DFT results

According to r2SCAN, Pb at the S position (Pb(S)) in 2H-gallium(II) sulfide (1 in 16) (remark: doubtful: the moment doesn't fit the electron count, so bands are partly filled on this k-mesh) has a total spin magnetic moment of the cell of 0.625 Bohr magnetons and a maximum site-projected spin moment of 0.218 Bohr magnetons. According to PET-OMat-S (machine-learned potential), CoCu3Ni [Cm, #8] has a V/N of 11 Å³/atom. At the PET-OMat-S (machine-learned potential) level, Pb at the In position (Pb(In)) in Au2CuIn [I-4m2, #119] (1 in 9) shows a substitution energy of 0.9 eV. At the HSE06 level, the Cs2PtHgBr6 (100) surface [I4/mmm, #139] (7.8 Å film) shows a computed minimum direct band gap of 2.803 eV. According to HSE06, TaW3S3Se5 [Cm, #8] has a D(E) averaged from about 0.4 eV below to about 0.4 eV above EF of 0.231 states/eV per atom. At the r2SCAN level, the Rb2PdH4 (100) surface [I4/mmm, #139] (9.0 Å film) shows a conduction band minimum below the vacuum level of 1.8 eV. At the HSE06 level, cesium hydrogen difluoride [C2/m, #12] shows an electron effective mass of 0.57 m_e. At the PBEsol level, a (100) film of La2Ru2Ga2C (about 13 Å thick (on the ordered crystal's own axes), with In for the outermost Ga) shows a D(E) averaged from about 0.2 eV below to about 0.2 eV above EF of 0.632 states/eV per atom. According to HSE06, the CoCu6Al (11-20) surface [R-3m, #166] (10.1 Å film) has a magnetization M of 0.2 Bohr magnetons per atom. According to r2SCAN+rVV10, the (11-20) surface of BaFeO6I [P312] (5.2 Å film) (remark: not the ground state) has a magnetization M of 0.3 Bohr magnetons per atom. According to PBEsol, In2B2As3Sb [Cm, #8] has a heat of formation of 0.2 eV/atom. At the PBEsol level, a (001) film of CaLaSi2 (about 13 Å thick (on the ordered crystal's own axes), with Sn for the outermost Si) shows a nearest-neighbor distance averaged over all atoms of 2.777 Å, a thickness excluding van der Waals radii of 12.61 Å and a distance from a substituted site to the nearest host atom in the film of 2.675 Å. According to HSE06, a neutral vacant Zn site (Va(Zn)) (site 2 of 3) in Zr4NbZn5 [P4/mmm, #123] (40-atom cell) has a D(E) averaged from about 0.4 eV below to about 0.4 eV above EF of 0.383 states/eV per atom. According to r2SCAN+SOC, In at the Si position (In(Si)) in Y4SiPTe2 [P2/m, #10] (1 in 4) has a D(E) averaged from about 0.4 eV below to about 0.4 eV above EF of 0.286 states/eV per atom. According to TASK, the CdGaSbTe (11-20) surface [R3m, #160] (4.4 Å film) has an ionisation energy of 5.3 eV. At the AM05 level, Hf substituting for Y in YScO3 [Pnma] (1 in 8) shows a total spin magnetic moment of the cell of 1 Bohr magnetons and a maximum site-projected spin moment of 0.299 Bohr magnetons. At the HSE06 level, the (100) surface of Cd3Hg2Te5 [Imm2] (9.2 Å film) shows a computed bandgap energy of 1.7 eV. At the r2SCAN level, Se at the Si position (Se(Si)) (site 1 of 2) in keatite (silica) (1 in 12) shows a substitution energy of 8.5 eV. According to PBEsol, the Ru5Ni2 (10-11) surface [R-3m, #166] (11.4 Å film) has a D(E) averaged from about 0.2 eV below to about 0.2 eV above EF of 1.318 states/eV per atom. At the vdW-DF level, the La3Cr2N6 (101) surface [I4/mmm, #139] (11.2 Å film) (remark: doubtful) shows a maximum site-projected spin moment of 1.260 Bohr magnetons. According to PBEsol, neutral Rh on the S site (Rh(S)) (site 2 of 4) in kingstonite (Rh3S4) [C2/m, #12] (42-atom cell, S-rich) has a formation enthalpy of 5.2 eV. According to v2-sregTM, the (10-10) surface of Hf2VC3 [P-3m1] (5.5 Å film) has a D(E) averaged from about 0.2 eV below to about 0.2 eV above EF of 0.302 states/eV per atom. According to r2SCAN+SOC, the Hf2TiN (010) surface [Immm, #71] (6.1 Å film) has a D(E) averaged from about 0.2 eV below to about 0.2 eV above EF of 0.698 states/eV per atom. At the GAM level, titanium digermanide [P6_222, #180] shows a D(E) averaged from about 0.2 eV below to about 0.2 eV above EF of 0.451 states/eV per atom. According to r2SCAN+rVV10, the MgPb3S3Se (010) surface [Cm, #8] (10.2 Å film) has an ionisation energy of 4.8 eV. At the r2SCAN level, Zn at the Ga position (Zn(Ga)) in Mg5GaSn [P4/mmm, #123] (1 in 8) shows a substitution energy of 0.3 eV. According to HSE06, Ga at the Al position (Ga(Al)) (site 1 of 3) in Ca2IrPt3Al4 [C222, #21] (1 in 12) has a D(E) averaged from about 0.4 eV below to about 0.4 eV above EF of 0.321 states/eV per atom. At the r2SCAN level, the Nowotny–Juza lithium zinc arsenide (110) surface (12.5 Å film) shows an ionisation energy of 4.1 eV. At the PBEsol level, the Mn3Co5Ni2 (110) surface [P4/mmm, #123] (5.2 Å film) (remark: not the ground state) shows a D(E) averaged from about 0.2 eV below to about 0.2 eV above EF of 1.203 states/eV per atom, a spin polarization near the Fermi level of -47.78 % and a maximum site-projected spin moment of 3.806 Bohr magnetons. At the r2SCAN level, Sc at the Ta position (Sc(Ta)) in TaW4Mo [P2_1/m, #11] (1 in 4) shows a lattice constant a of 5.511 Å, a b lattice parameter of 4.504 Å, a c of 7.825 Å, a ⟨dNN⟩ (dopant site, 8-fold coordination) of 2.802 Å and a volume change per atom of 0.237 %. According to r2SCAN, a neutral In vacancy (site 3 of 5) in In5Ga2P5As2 [Imm2] (28-atom cell, from the pure elements) has a formation enthalpy of 3.7 eV. According to r2SCAN, vanadium at the Ti position in ferric titanate [C2/c, #15] (1 in 4) has a substitution energy of 2.1 eV.